Relaxed structures from a DFT study of In on P's site in InP (F-43m)

They can include metastable forms, forms that only their symmetry keeps from distorting, and reference structures, such as a clean host or a free molecule. Many lattices were held, and may come from another functional. Learned potentials proposed many of the starting structures, and made any amorphous part.

A supercell with the defect (109 In and 107 P atoms, charge +4), relaxed in r2SCAN:
216
Lattice="0 0 17.7201 0 17.7203 0 -17.7203 0 0" pbc="T T T"
In -6.052 0 0
In 0 11.745 0.011
In -14.699 14.761 0.008
In -2.53 17.302 0.417
P -4.44 1.485 1.428
P -16.218 13.262 1.433
P -16.19 1.529 1.535
P -10.343 1.483 1.476
P -7.397 4.442 1.455
P -13.269 4.453 1.494
P -1.467 4.483 1.489
P -16.233 7.388 1.478
P -10.335 7.385 1.479
P -4.438 7.39 1.476
P -13.274 10.323 1.466
P -7.404 10.317 1.497
P -1.478 10.302 1.478
P -4.479 13.242 1.532
P -10.341 13.278 1.481
P -13.258 16.243 1.478
P -7.437 16.232 1.489
In -8.899 0.011 2.97
In -17.718 3.024 2.953
In -11.806 2.96 2.96
In -5.986 3.027 3.006
In -14.761 5.92 2.961
In -8.868 5.916 2.966
In -2.966 5.947 2.972
In -17.705 8.845 2.966
In -11.807 8.855 2.965
In -5.912 8.851 2.966
In -2.944 11.747 2.955
In -14.725 11.77 2.965
In -8.872 11.808 2.964
In -11.797 14.754 2.966
In -5.974 14.767 2.954
In -14.699 17.712 2.96
In -17.43 14.477 3.243
In -3.217 0.27 3.326
P -13.281 1.486 4.442
P -7.388 1.464 4.432
P -16.233 4.442 4.441
P -10.336 4.432 4.433
P -4.421 4.433 4.431
P -13.288 7.385 4.435
P -7.386 7.382 4.436
P -1.472 7.39 4.441
P -16.242 10.338 4.432
P -10.34 10.336 4.438
P -4.438 10.331 4.44
P -13.291 13.29 4.431
P -7.391 13.28 4.44
P -10.341 16.24 4.443
P -1.417 1.528 4.48
P -1.522 13.265 4.455
P -4.478 16.188 4.478
P -16.218 16.288 4.458
In -11.804 0.005 5.917
In -14.762 2.958 5.914
In -8.867 2.966 5.916
In -17.712 5.921 5.917
In -11.812 5.911 5.912
In -5.919 5.913 5.919
In -14.758 8.86 5.915
In -8.866 8.859 5.914
In -2.959 8.853 5.914
In -17.711 11.774 5.946
In -11.815 11.805 5.915
In -5.913 11.806 5.915
In -8.872 14.756 5.913
In -5.955 0.008 5.965
In -2.963 3.002 5.965
In -14.725 14.756 5.95
In -2.944 14.765 5.974
In 0 17.709 5.975
P -16.235 1.483 7.393
P -10.335 1.482 7.387
P -4.432 1.479 7.387
P -13.29 4.432 7.381
P -7.387 4.433 7.385
P -1.461 4.451 7.402
P -16.236 7.386 7.388
P -10.338 7.384 7.385
P -4.435 7.383 7.385
P -13.287 10.333 7.387
P -7.386 10.336 7.384
P -1.49 10.323 7.397
P -16.242 13.289 7.383
P -10.34 13.283 7.385
P -4.438 13.28 7.39
P -7.403 16.224 7.402
P -1.478 16.242 7.418
P -13.274 16.255 7.398
In -14.756 0.003 8.867
In -8.869 0.007 8.866
In -2.963 0.012 8.875
In -17.71 2.964 8.866
In -11.815 2.964 8.861
In -5.916 2.966 8.861
In -14.758 5.909 8.863
In -8.867 5.912 8.862
In -2.961 5.919 8.866
In -17.712 8.854 8.866
In -11.812 8.856 8.864
In -5.916 8.859 8.86
In -14.758 11.806 8.86
In -8.866 11.806 8.861
In -2.959 11.807 8.867
In -17.705 14.755 8.876
In -11.807 14.755 8.865
In -5.912 14.755 8.869
P -13.287 1.48 10.337
P -7.391 1.487 10.331
P -1.474 1.485 10.33
P -16.239 4.434 10.339
P -10.341 4.435 10.336
P -4.437 4.438 10.333
P -13.289 7.383 10.338
P -7.388 7.385 10.335
P -1.477 7.384 10.336
P -16.236 10.333 10.334
P -10.338 10.336 10.336
P -4.435 10.335 10.336
P -13.288 13.286 10.335
P -7.386 13.284 10.338
P -1.472 13.279 10.33
P -16.233 16.242 10.332
P -10.335 16.242 10.335
P -4.438 16.245 10.33
In -17.705 0.012 11.777
In -11.803 0.007 11.799
In -5.921 0.004 11.786
In -14.757 2.963 11.803
In -8.868 2.965 11.808
In -2.955 2.964 11.784
In -17.71 5.919 11.801
In -11.816 5.909 11.811
In -5.916 5.913 11.807
In -14.758 8.858 11.812
In -8.867 8.858 11.809
In -2.962 8.854 11.801
In -17.713 11.804 11.799
In -11.812 11.808 11.809
In -5.92 11.801 11.806
In -2.966 14.749 11.774
In -14.761 14.76 11.801
In -8.869 14.755 11.803
P -1.468 16.232 13.238
P -16.242 1.465 13.287
P -10.342 1.485 13.281
P -4.457 1.505 13.262
P -13.294 4.431 13.289
P -7.39 4.437 13.283
P -1.5 4.445 13.275
P -16.239 7.381 13.287
P -10.341 7.384 13.285
P -4.437 7.388 13.282
P -13.291 10.339 13.288
P -7.388 10.335 13.287
P -1.461 10.318 13.269
P -16.234 13.279 13.279
P -10.336 13.287 13.288
P -4.421 13.288 13.287
P -13.269 16.227 13.267
P -7.398 16.266 13.277
In -2.958 0.003 14.621
In -14.705 0.01 14.716
In -17.668 3.034 14.687
In -2.963 11.755 14.717
In -5.986 14.713 14.693
In -17.718 14.767 14.697
In -8.889 0.004 14.754
In -11.81 2.966 14.754
In -5.925 2.969 14.752
In -14.758 5.917 14.758
In -8.868 5.912 14.756
In -2.954 5.937 14.756
In -17.71 8.854 14.756
In -11.815 8.859 14.756
In -5.916 8.859 14.754
In -14.763 11.806 14.763
In -8.867 11.804 14.754
In -11.806 14.76 14.761
P -13.285 1.481 16.239
P -7.411 1.5 16.22
P -1.523 1.486 16.234
P -10.342 4.439 16.235
P -4.457 4.459 16.216
P -13.288 7.384 16.24
P -7.391 7.389 16.233
P -1.474 7.391 16.235
P -16.235 10.328 16.237
P -10.336 10.333 16.238
P -4.433 10.334 16.241
P -1.418 13.24 16.192
P -13.281 13.279 16.234
P -16.191 16.186 16.192
P -10.343 16.245 16.237
P -4.44 16.292 16.234
P -16.241 4.433 16.255
P -7.388 13.287 16.257
In -3.219 14.393 17.449
In -17.337 0.27 17.451
In -11.802 0.011 17.709
In -14.704 3.004 17.71
In -8.889 2.966 17.716
In -2.958 3.099 17.717
In -17.705 5.943 17.708
In -11.803 5.921 17.713
In -5.921 5.934 17.716
In -2.963 8.845 17.708
In -14.756 8.854 17.717
In -8.869 8.854 17.714
In -11.804 11.803 17.715
In -5.956 11.754 17.712
In -8.9 14.751 17.709
